Computed values

With HSE06, we obtain for interstitial O near the interface of amorphous Al2O3 on amorphous InGaZnO4 (1.5 Å into the amorphous InGaZnO4 from interface 2, bonded to 1 In + 2 O at charge +2, bonded to 1 Al + 1 Ga + 1 In + 1 Zn at charge -2) (remark: one site in one model; includes a wider rearrangement of the stack; not converged with the cell's size; its depth differs with its charge; this method missed its lab check) a transition level above valence band of amorphous InGaZnO4 (+1/-2) of 1.57 eV, a transition level below conduction band of amorphous InGaZnO4 (+1/-2) of 1.06 eV, a transition level above valence band of amorphous Al2O3 (+1/-2) of 1.45 eV and a transition level below conduction band of amorphous Al2O3 (+1/-2) of 3.99 eV.

Calculations on C_O near the a-HfO2/a-InGaZnO4 interface (at a depth of 6.7 Å in amorphous InGaZnO4 from interface 1) with HSE06 (remark: one site in one model; one charge is only metastable; the glass itself may hold the carrier; includes a wider rearrangement of the stack; an unsure charge correction; this method missed its lab check) yield a transition level above valence band of amorphous InGaZnO4 (+6/+2) of 3.06 eV.

Calculations on N_O near the a-SiO2/a-InGaZnO4 interface (a-SiO2 side, 1.3 Å from interface 1, local coordination 2 Si + 1 Zn) with HISS (remark: one site in one model; the same calculation in HSE06 missed its lab check) yield a transition level above valence band of amorphous InGaZnO4 (+1/0) of 1.35 eV and a transition level above valence band of amorphous InGaZnO4 (0/-1) of 2.47 eV.